Calculated properties

We ran rev-vdW-DF2//r2SCAN+rVV10 on the reaction [C5H14NSi]* + HfCl4 → Cl* + [C5H14NSi]HfCl3* at a full inhibitor layer of (dimethylamino)trimethylsilane (bound by SiMe3(NMe2) → SiC5H14N* + ½ H2; 1.9 per nm²) on pristine Ru(0001) (slab cell with a surface area of 1.57 nm²) (remark: not checked against measurements) and found that its ETS relative to the separated reactants is 0.85 eV, its barrier height measured from the adsorbed state is 1.20 eV and its ΔE_rxn (separated reactants → adsorbed products) is 0.20 eV. We ran ωB97M-V//r2SCAN+rVV10 on the reaction O-H* + RuCpEt(CO)2 → O-Ru(C5H5)(CO)2* + C2H6 (RuCpEt(CO)2 = dicarbonyl(cyclopentadienyl)(ethyl)ruthenium) at a full inhibitor layer of (dimethylamino)trimethylsilane (bound by SiMe3(NMe2) + H* → SiC3H9* + C2H7N; 2.8 per nm²), less one molecule per cell, on amorphous SiO2 with 4.1 OH per nm² (1.45 nm² cell) (remark: not checked against measurements; a spectator ligand has slipped on or left its metal; one patch of a glass that a learned potential made; the slab has a lower form) and found that its ETS relative to the separated reactants is 2.20 eV, its barrier height measured from the adsorbed state is 2.97 eV and its ETS(inhibited) − ETS(uninhibited), each at its best site is 2.14 eV. When the reaction Mo(CO)6 → Mo(CO)5* + CO* at a full inhibitor layer of acetylacetone (enol) (bound by Hacac → C5H7O2* + ½ H2; 3.3 per nm²) on pristine Mo(110) (slab cell with a surface area of 1.54 nm²) is calculated with r2SCAN+rVV10 (remark: not checked against measurements; from a constrained structure, not a true saddle), the ETS relative to the separated reactants is 0.92 eV, the barrier height measured from the adsorbed state is 1.38 eV and the ETS(inhibited) − ETS(uninhibited), each at its best site is 6.23 eV. When the reaction [C4H7O]* + Ru(tmm)(CO)3 → [C4H7O]Ru(tmm)(CO)2* + CO (Ru(tmm)(CO)3 = tricarbonyl(trimethylenemethane)ruthenium) at a full inhibitor layer of butanal (bound by butanal → C4H7O* + ½ H2; 4.0 per nm²) on pristine W(110) (slab cell with a surface area of 1.48 nm²) is calculated with r2SCAN+rVV10 (remark: not checked against measurements; from a constrained structure, not a true saddle), the ETS relative to the separated reactants is 2.71 eV and the barrier height measured from the adsorbed state is 3.15 eV. When the reaction O-H* + Ru(tmm)(CO)3 → O-Ru(CO)3(tmm·H)* (Ru(tmm)(CO)3 = tricarbonyl(trimethylenemethane)ruthenium) at a full inhibitor layer of acetic acid (bound by AcOH + OH* → C2H3O2* + H2O; 3.4 per nm²), less one molecule per cell, on amorphous WO3 with an OH density of 4.1 nm⁻², as a model of native W oxide (slab cell with a surface area of 1.46 nm²) is calculated with rev-vdW-DF2//r2SCAN+rVV10 (remark: not checked against measurements; from a constrained structure, not a true saddle; one patch of a glass that a learned potential made), the ETS relative to the separated reactants is 0.38 eV, the barrier height measured from the adsorbed state is 1.03 eV and the ETS(inhibited) − ETS(uninhibited), each at its best site is 0.03 eV. We ran r2SCAN+rVV10 on the reaction N-H* + Ru(EtCp)2 → N-Ru(EtCp)* + EtCpH (Ru(EtCp)2 = bis(ethylcyclopentadienyl)ruthenium) on amorphous Si3N4, surface groups: 4.3 NH2/nm² + 4.3 NH/nm² (slab cell with a surface area of 1.16 nm²) (remark: this method missed its lab check on barriers; a higher saddle may lie on the way; a lower path may exist; its edge-sharing tetrahedra may be unusually reactive; one patch of a glass that a learned potential made; the slab has a lower form) and found that its ETS relative to the separated reactants is 1.61 eV. We ran ωB97M-V//r2SCAN+rVV10 on the reaction [C6H6N]* + Mo(CO)6 → [C6H6N]Mo(CO)5* + CO at a full inhibitor layer of aniline (bound by aniline + OH* → C6H6N* + H2O; 4.5 per nm²) on amorphous Al2O3 with 7.2 OH per nm² (1.11 nm² cell) (remark: not checked against measurements; from a constrained structure, not a true saddle; one patch of a glass that a learned potential made; the slab has a lower form) and found that its ETS relative to the separated reactants is 5.78 eV and its barrier height measured from the adsorbed state is 6.18 eV. When the reaction Mo(cht)(CO)3 → C10H7MoO3* + H* (by C-H scission; Mo(cht)(CO)3 = tricarbonyl(cycloheptatriene)molybdenum) on pristine Cu(111) (slab cell with a surface area of 0.88 nm²) is calculated with RPBE//r2SCAN+rVV10 (remark: r2SCAN+rVV10 missed its lab check on barriers; crowded by its periodic images), the ETS relative to the separated reactants is 2.36 eV. When the reaction O-H* + MoO2Cl2 → O-MoO2Cl* + HCl at a full inhibitor layer of (dimethylamino)trimethylsilane (bound by SiMe3(NMe2) + H* → SiC3H9* + C2H7N; 2.7 per nm²) on amorphous MoO3 surface bearing 4.1 OH groups per square nanometer, a model of the native oxide on Mo metal (slab cell with a surface area of 1.46 nm²) is calculated with HSE06-D3(BJ)//r2SCAN+rVV10 (remark: not checked against measurements; a surface atom is drawn up, over an unknown barrier; from a constrained structure, not a true saddle; one patch of a glass that a learned potential made; the products lie above the transition state), the ETS relative to the separated reactants is -0.14 eV and the ETS(inhibited) − ETS(uninhibited), each at its best site is -0.40 eV. When the reaction Hf(NMe2)4 → Hf(NMe2)3* + NMe2* (Hf(NMe2)4 = tetrakis(dimethylamido)hafnium) on amorphous HfO2 surface with an OH density of 6.7 nm⁻² (slab cell with a surface area of 1.19 nm²) is calculated with optB88-vdW//r2SCAN+rVV10 (remark: r2SCAN+rVV10 missed its lab check on barriers; one patch of a glass that a learned potential made), the ETS relative to the separated reactants is -2.06 eV. When the reaction O-H* + MoOF4 → O-MoOF3* + HF on amorphous Ta2O5 with 4.7 OH per nm² (1.27 nm² cell) is calculated with ωB97M-V//r2SCAN+rVV10 (remark: r2SCAN+rVV10 missed its lab check on barriers; a lower path may exist; a proton moves first, over the path's highest saddle; one patch of a glass that a learned potential made; the slab has a lower form), the transition-state energy (relative to the separated reactants, after a proton's move) is -1.22 eV and the transition-state energy of a proton's move on adsorption (relative to the separated reactants) is -1.11 eV. We ran r2SCAN+rVV10 on the reaction [CH3O]* + Ru(tmm)(CO)3 → [CH3O]Ru(tmm)(CO)2* + CO (Ru(tmm)(CO)3 = tricarbonyl(trimethylenemethane)ruthenium) at a full inhibitor layer of trimethoxy(propyl)silane (bound by Si(nPr)(OMe)3 → SiC5H13O2* + CH3O*; 1.7 per nm²) on pristine TiN(100) (slab cell with a surface area of 1.78 nm²) (remark: not checked against measurements; from a constrained structure, not a true saddle; the constraint may raise the top) and found that its ETS relative to the separated reactants is 1.75 eV. We ran optB88-vdW//r2SCAN+rVV10 on the reaction Mo(C6H6)2 → C12H11Mo* + H* (by C-H scission) on Cu2O(100) with 5.6×10¹⁴ cm⁻² bridging OH (copper native oxide model) (slab cell with a surface area of 1.43 nm²) (remark: r2SCAN+rVV10 missed its lab check on barriers; a lower path may exist; a structure isn't fully relaxed) and found that its ETS relative to the separated reactants is 0.71 eV.